Calculated properties

At the r2SCAN meta-GGA level, Te_As at the (110) APB in cubic InAs (F-43m) (translated along the interface relative to the ideal geometry, total charge +1) (remark: not checked against measurements) shows a segregation energy at the site closest to the fault plane (negative = bound) of 0.245 eV and a ΔE_seg (most favorable site near the fault, negative = segregation favored) of 0.000 eV.

At the HSE06 (partly with r2SCAN force constants) + T-matrix and Boltzmann transport level, the point defect Ir_C in 4H-SiC (4H polytype, quasicubic carbon site, +1 charge state, without phonon-electron scattering, orientational average) (remark: the same calculation in r2SCAN missed its lab check on dopants that give free carriers; the defect's scattering is probably a little low; from a small supercell, whose images affect the defect strongly) shows a defect concentration n_d that lowers κ_L by 10% at 300 K of 1.5e+18 cm⁻³ and a defect concentration n_d that lowers κ_L by 50% at 300 K of 3.2e+19 cm⁻³.

According to DFT (PBEsol), an isolated Ru adatom at the A step of stepped Ru(0001), the step having a square microfacet and Sb in every third edge site (remark: the adatom is metastable, as it's lower once it enters or rearranges the surface; functionals disagree on its spin; the added element's arrangement is assumed) has a distance to the closest Ru atom at the foot of the step of 2.45 Å, a Bader atomic charge at the step foot of -0.03 e and a Hirshfeld spin moment, absolute value, at the step's foot of 0.00 Bohr magnetons.

According to r2SCAN with half a core hole, an O atom (neighbours Zn at 1.91 Å (which has 3 O), Zn at 1.96 Å (4 O), Zn at 1.98 Å (4 O), Zn at 2.02 Å (4 O); 2.9 Å from the defect) at an O vacancy (charge +2; the missing O was bonded to 1 In, 1 Ga and 1 Zn; nearest metals In at 2.2 Å, Zn at 2.3 Å, Ga at 2.8 Å, Zn at 3.1 Å and Zn at 3.4 Å) in amorphous In-Ga-Zn oxide (In:Ga:Zn = 1:1:4) (1 eV broadening, energy scale calibrated to ZnO's measured peak) (remark: such values missed their lab check; a learned potential made the glass) has an O K-edge onset energy (σ = 0.25 Mb) of 531.99 eV, an O K-edge XAS centroid (528–548 eV) of 538.73 eV and an energy position E_max of the only O K-edge XAS maximum of 537.2 eV.

According to r2SCAN+rVV10, the reaction Ni(tfac)* + Cl* → Ni vacancy + NiCl(tfac)(g) (tfac = trifluoroacetylacetonate) at a top Ni atom (originally bonded to 5 Cl) on NiCl₂(10-14) surface (surface unit cell of 1.44 nm²) (remark: not checked against measurements) has an E_des of the etch product of 2.97 eV.

At the r2SCAN ΔSCF on HSE06 geometries level, a Hf atom (bonded to 6 O at 1.99 to 2.61 Å; 3.7 Å from the defect's centre; 0.6 Å into the amorphous HfO2 from the interface) at an O vacancy (charge +1; spin moment 1 μB; 4.1 Å into the amorphous HfO2 from the interface) in a stack of a-HfO₂/a-Al₂O₃ stack (remark: atoms' shifts narrowly missed their lab check; one small model of the interface; the mean of any spin-split line; includes a wider rearrangement of the stack; includes a move of the unpaired electrons, which photoemission may not show; the frozen core made Hf's shifts 21% too large in test molecules) shows a Hf 4f binding energy shift relative to the average inside the defect-free amorphous HfO₂ of -0.51 eV.

According to RPBE//r2SCAN+rVV10, the reaction O-H* + AlBr3 → O-AlBr2* + HBr (first ligand exchange) on α-phase Al₂O₃(0001) surface after hydroxylation, with an areal density of bridging OH of 15.3 nm⁻² (surface cell area 1.37 nm²) (remark: r2SCAN+rVV10 missed its lab check on barriers) has an activation barrier from the adsorbed state of 1.09 eV, a transition-state energy relative to the separated reactants of -0.16 eV, a ΔE‡_rev (adsorbed products) of 0.63 eV and an E_a,overall incl. desorption (largest energy increase from any state to a later one) of 1.09 eV.

At the transition-state theory on optB88-vdW//r2SCAN+rVV10 level, the reaction [C4H9S]* + WF6 → F* + [C4H9S]WF5 at a full inhibitor layer of butanethiol (bound by BuSH → C4H9S* + ½ H2; 5.6 per nm²) on bare TiN(100) surface (1.78 nm² periodic slab, gas held at 10 Pa) (remark: not checked against measurements; from a constrained structure, not a true saddle; in the adsorbed product the ligand only bridges to the surface; its electronic state is in doubt; other bonds change too; the constraint may raise the top; the reference layer relaxed to a lower form; the top may be a constrained point on the way into the layer; with estimated vibrations) shows a log10 of the site-normalized net reaction rate in s⁻¹ at 250 °C, with competing channels neglected of -13.5, a log10 of the site-normalized net reaction rate in s⁻¹ at 400 °C, with competing channels neglected of -10.7 and a log10 of the site-normalized net reaction rate in s⁻¹ at 550 °C, with competing channels neglected of -8.9.